Calculated properties

Crystal  System  Functional  Remark  Bond dissociation energy at 0 K [eV]
gas-phase dissociation MgCpH → MgH + Cp  -  CCSD(T)//ωB97X-D3(BJ)  not checked against measurements  3.75
the gas-phase dissociation Rh(O)H2 → RhH2 + O  -  r2SCAN-D4//ωB97X-D3(BJ)  not checked against measurements  3.89
reaction C2F5Cl(g) → C2F5(g) + Cl(g)  parent molecule: chloropentafluoroethane  CCSD(T)//ωB97X-D3(BJ)  not checked against measurements  3.62
gas-phase dissociation InMeBr → InMe + Br  -  ωB97M-V//ωB97X-D3(BJ)  not checked against measurements  2.19
loss of CO from MnH(CO) to give MnH in the gas phase  -  r2SCAN-D4//ωB97X-D3(BJ)  not checked against measurements; a ground state's spin is unsure  1.13
loss of NC4H8 from SiH3(NC4H8) to give SiH3 in the gas phase  ligand: pyrrolidino  CCSD(T)//ωB97X-D3(BJ)  not checked against measurements  3.80
gas-phase dissociation MoCl3(NEt2) → MoCl2(NEt2) + Cl  -  PBE0-D3(BJ)//ωB97X-D3(BJ)  not checked against measurements  3.42
the gas-phase dissociation TiCl3(NHtBu) → TiCl2(NHtBu) + Cl  -  r2SCAN-D4//ωB97X-D3(BJ)  not checked against measurements  4.36
reaction LaHCl2(g) → LaCl2(g) + H(g)  -  PBE0-D3(BJ)//ωB97X-D3(BJ)  not checked against measurements  2.77
gas-phase dissociation SnH2(NMe3) → SnH2 + NMe3  -  ωB97M-V//ωB97X-D3(BJ)  not checked against measurements  1.02
the gas-phase dissociation Ru(CO)3(tBu-dad) → Ru(CO)3 + tBu-dad  tBu-dad: 1,4-di-tert-butyl-1,4-diazabutadiene  r2SCAN-D4//ωB97X-D3(BJ)  not checked against measurements  2.95
reaction YCl3(CO)(g) → YCl2(CO)(g) + Cl(g)  -  B2GP-PLYP-D3(BJ)//ωB97X-D3(BJ)  not checked against measurements  5.15
loss of SiCl3 from Co(SiCl3)(CO)4 to give Co(CO)4 in the gas phase  -  ωB97M-V//ωB97X-D3(BJ)  not checked against measurements; the double hybrid and the other functionals disagree  2.55
the gas-phase dissociation HfCl3(NH3) → HfCl2(NH3) + Cl  -  B2GP-PLYP-D3(BJ)//ωB97X-D3(BJ)  not checked against measurements  5.40
unimolecular gas-phase decomposition of Mg(OH) to Mg + OH  -  CCSD(T)//ωB97X-D3(BJ)  not checked against measurements  3.11
the gas-phase dissociation 4-MeC6H4NH2 → C7H7 (SMILES Cc1cc[c]cc1) + NH2  parent molecule: 4-methylaniline  PBE0-D3(BJ)//ωB97X-D3(BJ)  not checked against measurements  4.42
reaction AsF2Cl(g) → AsFCl(g) + F(g)  -  CCSD(T)//ωB97X-D3(BJ)  not checked against measurements  4.80
gas-phase dissociation 2-C5F8 → C2F5 + CF3CC  parent molecule: octafluoro-2-pentyne  PBE0-D3(BJ)//ωB97X-D3(BJ)  not checked against measurements  5.15
reaction WO2H(g) → W(O)H(g) + O(g)  -  r2SCAN-D4//ωB97X-D3(BJ)  not checked against measurements  7.57
reaction VF3(g) → VF2(g) + F(g)  -  ωB97M-V//ωB97X-D3(BJ)  not checked against measurements  5.13
reaction WOF4(g) → WF4(g) + O(g)  -  B2GP-PLYP-D3(BJ)//ωB97X-D3(BJ)  not checked against measurements  7.33
gas-phase dissociation SiCl2(NHMe2) → SiCl(NHMe2) + Cl  -  B2GP-PLYP-D3(BJ)//ωB97X-D3(BJ)  not checked against measurements  4.42
loss of OH from WCl4(OH) to give WCl4 in the gas phase  -  ωB97M-V//ωB97X-D3(BJ)  not checked against measurements  3.45
gas-phase dissociation AlBr3(NHMe2) → AlBr2(NHMe2) + Br  -  CCSD(T)//ωB97X-D3(BJ)  not checked against measurements  4.61
reaction GaH3(g) → GaH2(g) + H(g)  -  PBE0-D3(BJ)//ωB97X-D3(BJ)  not checked against measurements  3.28
loss of OH from MgBr(OH) to give MgBr in the gas phase  -  r2SCAN-D4//ωB97X-D3(BJ)  not checked against measurements  4.43
gas-phase dissociation GeMe2Et → GeMeEt + CH3  -  CCSD(T)//ωB97X-D3(BJ)  not checked against measurements  2.06
gas-phase dissociation SnMeI2 → SnMeI + I  -  PBE0-D3(BJ)//ωB97X-D3(BJ)  not checked against measurements  1.56
unimolecular gas-phase decomposition of Ca(OH) to Ca + OH  -  r2SCAN-D4//ωB97X-D3(BJ)  not checked against measurements  4.38
loss of HCO from CF3CHO to give CF3 in the gas phase  parent molecule: trifluoroacetaldehyde  CCSD(T)//ωB97X-D3(BJ)  not checked against measurements  3.54
reaction ZnCl2(CO)(g) → ZnCl(CO)(g) + Cl(g)  -  PBE0-D3(BJ)//ωB97X-D3(BJ)  not checked against measurements; a ligand is only loosely held, with no true bond  4.41
the gas-phase dissociation CaBr2 → CaBr + Br  -  PBE0-D3(BJ)//ωB97X-D3(BJ)  not checked against measurements  4.29